LAK with a full core hole on r²SCAN geometries gives an O atom (of a hydroxyl; neighbours Ga at 1.94 Å (which has 5 O), In at 2.29 Å (6 O), In at 2.62 Å (6 O); H at 0.972 Å; 0.97 Å from the defect) at interstitial H (charge +1; as a hydroxyl; nearest metals Ga at 2.5 Å, In at 2.7 Å, Ga at 2.9 Å, In at 3.1 Å and Zn at 3.1 Å) in amorphous InGaZnO4 generated with a cooling rate of 3 K/ps (remark: such values missed their lab check; a learned potential made the glass) an O K-edge absorption onset shift relative to the same atom without the defect of 1.84 eV and a change in oxygen K-edge X-ray absorption centroid energy from that of the same atom without the defect of 0.76 eV.